C2H8N2 in #14 | LDA (remark: doubtful) | hole effective mass (harmonic mean over directions) 1.520 mₑ
C6H9AlF3NO in #14 | LDA (remark: doubtful) | hole effective mass (harmonic mean over directions) 3.792 mₑ